Sc4Ru3Ga [#166], neutral Ru-on-Sc antisite defect (next to 1 Ga, 7 Ru and 6 Sc), 32-atom supercell | HSE06 hybrid DFT | near-Fermi-level density of states (DOS, window half-width ≈ 0.4 eV): 0.406 states/eV per atom
Cu3AsS4 [#215], C substitutional on S, 1 out of 16 | DFT (PBEsol) | near-Fermi-level density of states (DOS, window half-width ≈ 0.4 eV): 0.428 states/eV per atom
Au3SnSb2 [#139], neutral Sb-on-Au antisite defect (next to 5 Sb and 1 Sn), 30-atom supercell | r2SCAN meta-GGA | near-Fermi-level density of states (DOS, window half-width ≈ 0.4 eV): 0.411 states/eV per atom
Ni6In2N [Fm-3m], neutral Ni vacancy, 36-atom cell | r2SCAN meta-GGA (remark: doubtful: the average over energy may be far from the value at the Fermi level itself, and can even change the other way) | near-Fermi-level density of states (DOS, window half-width ≈ 0.4 eV): 0.578 states/eV per atom
Zn7Al [P-6m2], In substituting for Zn (site 3 of 3), 1 in 21 | DFT-LDA | near-Fermi-level density of states (DOS, window half-width ≈ 0.4 eV): 0.263 states/eV per atom
ordered W0.5Mo1.5C [#3] | mBEEF | near-Fermi-level density of states (DOS, window half-width ≈ 0.4 eV): 0.530 states/eV per atom
TaCo2Al [Fm-3m], Na substituting for Ta, 1 in 8 | r2SCAN+rVV10 | near-Fermi-level density of states (DOS, window half-width ≈ 0.4 eV): 0.305 states/eV per atom | spin polarization near the Fermi level: 78.87 % | net magnetic moment of the simulation cell (spin only): 12 Bohr magnetons | max. atomic spin moment ms: 1.025 Bohr magnetons
ZrCo2Zn [P4/mmm], Mg substituting for Zn, 1 in 8 | HSE06 hybrid DFT | near-Fermi-level density of states (DOS, window half-width ≈ 0.4 eV): 0.183 states/eV per atom
Fe5Co [#164], Zn substitutional on Fe (site 2 of 5), doped with 2.5% zinc | DFT (PBEsol) (remark: doubtful: the cells may be in different spin or electronic states, so their differences needn't come from the stated change) | near-Fermi-level density of states (DOS, window half-width ≈ 0.4 eV): 1.263 states/eV per atom
MgAgZn [#187] | HSE06 hybrid DFT | near-Fermi-level density of states (DOS, window half-width ≈ 0.4 eV): 0.232 states/eV per atom
ScTi3Co8 [#160] | DFT (PBEsol) | near-Fermi-level density of states (DOS, window half-width ≈ 0.4 eV): 1.332 states/eV per atom
USbBi [#129], As substitutional on Bi, 1 out of 8 | DFT (PBEsol) | near-Fermi-level density of states (DOS, window half-width ≈ 0.4 eV): 2.210 states/eV per atom | net magnetic moment of the simulation cell (spin only): 0.002 Bohr magnetons | max. atomic spin moment ms: 1.933 Bohr magnetons
CaAg2Ge2 [I4/mmm], neutral Ag vacancy, 25-atom cell | DFT (PBEsol) | near-Fermi-level density of states (DOS, window half-width ≈ 0.4 eV): 0.374 states/eV per atom
Ca5Y3S8 [#166], Pb substitutional on Ca (site 1 of 3), 1 out of 10 | r2SCAN+SOC | near-Fermi-level density of states (DOS, window half-width ≈ 0.4 eV): 0.296 states/eV per atom
Hf2Nb2C3 [P-1] | DFT (PBEsol) | near-Fermi-level density of states (DOS, window half-width ≈ 0.4 eV): 0.320 states/eV per atom
Mn3Co [#221], Cu substitutional on Co, 1 out of 8 | r2SCAN meta-GGA (remark: doubtful) | near-Fermi-level density of states (DOS, window half-width ≈ 0.4 eV): 0.609 states/eV per atom | spin polarization near the Fermi level: -14.06 % | net magnetic moment of the simulation cell (spin only): 3.058 Bohr magnetons | max. atomic spin moment ms: 2.731 Bohr magnetons
TaNbC2 [P4/nmm], neutral C vacancy (next to 5 Nb and 1 Ta), 32-atom cell | r2SCAN-L | near-Fermi-level density of states (DOS, window half-width ≈ 0.4 eV): 0.330 states/eV per atom
NbAu2Ag [Cm], neutral Nb vacancy, 36-atom cell | DFT (PBEsol) | near-Fermi-level density of states (DOS, window half-width ≈ 0.4 eV): 0.543 states/eV per atom
Mg2ScZn9 [#12], neutral Mg monovacancy, 36-atom supercell | r2SCAN meta-GGA | near-Fermi-level density of states (DOS, window half-width ≈ 0.4 eV): 0.334 states/eV per atom
Ir3CuAl4 [#123], neutral Ir monovacancy (site 1 of 2), 32-atom supercell | DFT (PBEsol) | near-Fermi-level density of states (DOS, window half-width ≈ 0.4 eV): 0.245 states/eV per atom
Ru2PtGa4 [I4/mmm], Ir substituting for Pt, 1 in 4 | r2SCAN meta-GGA | near-Fermi-level density of states (DOS, window half-width ≈ 0.4 eV): 0.337 states/eV per atom
ordered LaPt2Ga1.5Al0.5 [#115], neutral Pt-on-Ga antisite defect (4-fold site), 30-atom supercell | HISS | near-Fermi-level density of states (DOS, window half-width ≈ 0.4 eV): 0.495 states/eV per atom
ordered YPt2In0.5Ga0.5 [#164], Zn substitutional on Pt (next to 3 Ga, 4 Pt and 4 Y), doped with 6.25% zinc | HSE06 hybrid DFT | near-Fermi-level density of states (DOS, window half-width ≈ 0.4 eV): 0.428 states/eV per atom
Mg8YAg4 [#12] | DFT (PBEsol) | near-Fermi-level density of states (DOS, window half-width ≈ 0.4 eV): 0.494 states/eV per atom
PdPt2Sb2 [#166] | r2SCAN+SOC | near-Fermi-level density of states (DOS, window half-width ≈ 0.4 eV): 0.379 states/eV per atom
Sc5ZrAu4 [#123] | DFT-LDA | near-Fermi-level density of states (DOS, window half-width ≈ 0.4 eV): 1.009 states/eV per atom
Ge7C [Pmm2], P substituting for Ge (site 2 of 5), 14.3% P | HSE06 hybrid DFT | near-Fermi-level density of states (DOS, window half-width ≈ 0.4 eV): 0.168 states/eV per atom
PdNiGe [#129] | OFR2 | near-Fermi-level density of states (DOS, window half-width ≈ 0.4 eV): 0.227 states/eV per atom
Sn3Ge8Si3 [#1], Pb substitutional on Si (next to 4 Ge), 1 out of 6 | SG4 | near-Fermi-level density of states (DOS, window half-width ≈ 0.4 eV): 0.101 states/eV per atom
IrNi5Zn6 [#65] | DFT-LDA | near-Fermi-level density of states (DOS, window half-width ≈ 0.4 eV): 0.389 states/eV per atom
AlB2 (aluminum diboride) [#191], Au substitutional on Al, doped with 12.5% gold | SOGGA | near-Fermi-level density of states (DOS, window half-width ≈ 0.4 eV): 0.153 states/eV per atom
Ca3Cu2Ni2As4 [#164], Hf substitutional on Ca (next to 6 As and 6 Cu), 1 out of 9 | r2SCAN meta-GGA | near-Fermi-level density of states (DOS, window half-width ≈ 0.4 eV): 0.407 states/eV per atom